{"formula": "Sc5InN6", "sg": "Cmmm", "case": "+0.75% biaxial strain in the (100) plane", "xc": "PBE", "a [Å]": 4.530, "b-axis lattice constant [Å]": 13.78, "c-axis lattice parameter [Å]": 4.585, "ρ [g cm⁻³]": 4.918, "average nearest-neighbor distance [Å]": 2.245, "shortest center-to-vertex distance in the In coordination polyhedron [Å]": 2.265}
{"formula": "trigonal GeBi₄Te₇", "sg": "P-3m1, No. 164", "case": "biaxial ε_∥ = -1.5%, (0001) plane", "experiment": "unstrained GeBi4Te7 (GeSb4Te7 type, trigonal, P-3m1): a = 4.36 Å; unstrained GeBi4Te7 (hexagonal, P-3m1): density = 7.61 g/cm³", "xc": "rev-vdW-DF2", "a [Å]": 4.329, "c-axis lattice parameter [Å]": 24.49, "ρ [g cm⁻³]": 7.527, "average nearest-neighbor distance [Å]": 3.068, "shortest center-to-vertex distance in the Ge coordination polyhedron [Å]": 3.007, "longest Ge–X distance (X = first-shell neighbor) [Å]": 3.007}
{"formula": "AuCu6", "sg": "R-3m", "case": "-1% uniaxial strain along [0001]", "xc": "PBEsol", "a [Å]": 2.639, "c-axis lattice parameter [Å]": 42.96, "ρ [g cm⁻³]": 11.12, "average nearest-neighbor distance [Å]": 2.504, "shortest center-to-vertex distance in the Au coordination polyhedron [Å]": 2.639, "longest Au–X distance (X = first-shell neighbor) [Å]": 2.719}
{"formula": "orthorhombic Au₂In₂SnSb", "sg": "Pmm2, No. 25", "xc": "PBEsol", "a [Å]": 4.692, "b-axis lattice constant [Å]": 4.734, "c-axis lattice parameter [Å]": 13.13, "ρ [g cm⁻³]": 9.836, "average nearest-neighbor distance [Å]": 2.857}
{"formula": "hexagonal MoWS₂Te₂", "sg": "P-6m2, No. 187", "xc": "PBE+D3(BJ)", "a [Å]": 3.308, "c-axis lattice parameter [Å]": 12.98, "ρ [g cm⁻³]": 8.091, "average nearest-neighbor distance [Å]": 2.567, "shortest center-to-vertex distance in the Te coordination polyhedron [Å]": 2.690, "longest Te–X distance (X = first-shell neighbor) [Å]": 2.690}
{"formula": "rock-salt SrS", "experiment": "a = 6.01 Å (rock salt), density = 3.643 g/cm³", "xc": "r2SCAN", "a [Å]": 6.047, "ρ [g cm⁻³]": 3.596, "average nearest-neighbor distance [Å]": 3.023, "shortest center-to-vertex distance in the Sr coordination polyhedron [Å]": 3.023, "longest Sr–X distance (X = first-shell neighbor) [Å]": 3.023}
{"formula": "In3Al3N4As2", "sg": "P3m1", "case": "-0.75% biaxial strain in the (0001) plane", "xc": "r2SCAN", "a [Å]": 3.594, "c-axis lattice parameter [Å]": 17.82, "ρ [g cm⁻³]": 5.258, "average nearest-neighbor distance [Å]": 2.108, "shortest center-to-vertex distance in the As coordination polyhedron [Å]": 2.331, "longest As–X distance (X = first-shell neighbor) [Å]": 2.634}
{"formula": "orthorhombic Pt₃PdZn₄", "sg": "Pmm2, No. 25", "case": "biaxial ε_∥ = +2.25%, (001) plane", "xc": "PBEsol", "a [Å]": 3.906, "b-axis lattice constant [Å]": 4.038, "c-axis lattice parameter [Å]": 7.243, "ρ [g cm⁻³]": 13.85, "average nearest-neighbor distance [Å]": 2.604, "shortest center-to-vertex distance in the Pd coordination polyhedron [Å]": 2.586}
{"formula": "MgCdPb2O4", "sg": "P4mm", "xc": "rev-vdW-DF2", "a [Å]": 4.108, "c-axis lattice parameter [Å]": 8.396, "ρ [g cm⁻³]": 7.209, "average nearest-neighbor distance [Å]": 2.190, "shortest center-to-vertex distance in the Cd coordination polyhedron [Å]": 2.186, "longest Cd–X distance (X = first-shell neighbor) [Å]": 2.186}
{"formula": "hexagonal K₆CdTe₄", "sg": "P6₃mc, No. 186", "xc": "PBE", "a [Å]": 11.16, "c-axis lattice parameter [Å]": 8.509, "ρ [g cm⁻³]": 3.102, "average nearest-neighbor distance [Å]": 3.246}
{"formula": "orthorhombic SiO₂", "sg": "Pna2₁, No. 33", "case": "biaxial ε_∥ = +1.5%, (001) plane", "experiment": "unstrained SiO2 (amorphous, fused quartz): density = 2200 kg/m³ (298 K)", "xc": "PBE", "a [Å]": 5.210, "b-axis lattice constant [Å]": 7.216, "c-axis lattice parameter [Å]": 5.076, "ρ [g cm⁻³]": 2.091, "average nearest-neighbor distance [Å]": 1.626, "shortest center-to-vertex distance in the Si coordination polyhedron [Å]": 1.626}
{"formula": "rhombohedral Mg₂AsI", "sg": "R3m, No. 160", "case": "at a pressure of 2 GPa", "xc": "PBE", "a [Å]": 4.394, "c-axis lattice parameter [Å]": 21.68, "ρ [g cm⁻³]": 3.441, "average nearest-neighbor distance [Å]": 2.596}
{"formula": "monoclinic Nb₂WTiO₈", "sg": "Pm, No. 6", "xc": "r2SCAN", "a [Å]": 4.848, "b-axis lattice constant [Å]": 2.884, "c-axis lattice parameter [Å]": 9.711, "ρ [g cm⁻³]": 6.672, "average nearest-neighbor distance [Å]": 1.979, "conventional unit-cell parameter β [deg]": 90.89}
{"formula": "monoclinic AlBN₂", "sg": "C2/m, No. 12", "xc": "rev-vdW-DF2", "a [Å]": 26.23, "b-axis lattice constant [Å]": 2.755, "c-axis lattice parameter [Å]": 5.013, "ρ [g cm⁻³]": 2.443, "average nearest-neighbor distance [Å]": 1.540, "conventional unit-cell parameter β [deg]": 98.89}
{"formula": "orthorhombic Zr₂Ni₃Ge₂Si₂", "sg": "Cmce, No. 64", "xc": "PBE", "a [Å]": 5.340, "b-axis lattice constant [Å]": 13.90, "c-axis lattice parameter [Å]": 6.984}
{"formula": "tetragonal Zr₂GeSiO₈", "sg": "I-4, No. 82", "case": "biaxial ε_∥ = -1%, (001) plane", "xc": "PBEsol", "a [Å]": 4.750, "c-axis lattice parameter [Å]": 10.59, "ρ [g cm⁻³]": 5.713, "average nearest-neighbor distance [Å]": 1.778, "shortest center-to-vertex distance in the O coordination polyhedron [Å]": 1.657, "longest O–X distance (X = first-shell neighbor) [Å]": 1.763}
{"formula": "Zr2Nb3N5", "sg": "R-3m", "case": "at 4.5 GPa", "xc": "r2SCAN", "a [Å]": 3.161, "c-axis lattice parameter [Å]": 38.38, "ρ [g cm⁻³]": 7.968, "average nearest-neighbor distance [Å]": 2.219, "shortest center-to-vertex distance in the N coordination polyhedron [Å]": 2.196, "longest N–X distance (X = first-shell neighbor) [Å]": 2.265}
{"formula": "orthorhombic ordered Mg₀.₅Zn₀.₅F₂", "sg": "Cmmm, No. 65", "xc": "LDA", "a [Å]": 6.475, "b-axis lattice constant [Å]": 6.506, "c-axis lattice parameter [Å]": 3.048, "ρ [g cm⁻³]": 4.285, "average nearest-neighbor distance [Å]": 1.965, "shortest center-to-vertex distance in the Mg coordination polyhedron [Å]": 1.953}
{"formula": "tetragonal La₂FeScO₆", "sg": "P4/mmm, No. 123", "case": "at a pressure of 20 GPa", "xc": "PBEsol", "a [Å]": 3.818, "c-axis lattice parameter [Å]": 7.533, "ρ [g cm⁻³]": 7.175, "average nearest-neighbor distance [Å]": 2.022, "shortest center-to-vertex distance in the Fe coordination polyhedron [Å]": 1.798, "longest Fe–X distance (X = first-shell neighbor) [Å]": 1.909}
{"formula": "trigonal MgZn₂S₃", "sg": "P3m1, No. 156", "xc": "PBEsol", "a [Å]": 3.851, "c-axis lattice parameter [Å]": 18.98, "ρ [g cm⁻³]": 3.423, "average nearest-neighbor distance [Å]": 2.339}
{"formula": "tetragonal NaZn₂Ge₂", "sg": "I4/mmm, No. 139", "case": "uniaxially strained by +1% along [001]", "xc": "PBEsol", "a [Å]": 4.163, "c-axis lattice parameter [Å]": 10.82, "ρ [g cm⁻³]": 5.295, "average nearest-neighbor distance [Å]": 2.647, "shortest center-to-vertex distance in the Na coordination polyhedron [Å]": 3.193, "longest Na–X distance (X = first-shell neighbor) [Å]": 3.413}
{"formula": "monoclinic YSc₂In₂N₅", "sg": "Cm, No. 8", "case": "biaxial ε_∥ = +2%, (001) plane", "xc": "PBEsol", "a [Å]": 11.04, "b-axis lattice constant [Å]": 3.344, "c-axis lattice parameter [Å]": 7.948, "ρ [g cm⁻³]": 6.257, "average nearest-neighbor distance [Å]": 2.253, "shortest center-to-vertex distance in the Y coordination polyhedron [Å]": 2.313}
{"formula": "tetragonal AsGa₂AlP₄", "sg": "P-4m2, No. 115", "xc": "PBEsol", "a [Å]": 3.899, "c-axis lattice parameter [Å]": 11.18, "ρ [g cm⁻³]": 3.568, "average nearest-neighbor distance [Å]": 2.382}
{"formula": "rhombohedral CsKClI", "sg": "R3m, No. 160", "xc": "PBE", "a [Å]": 5.000, "c-axis lattice parameter [Å]": 25.02, "ρ [g cm⁻³]": 3.074, "average nearest-neighbor distance [Å]": 3.447}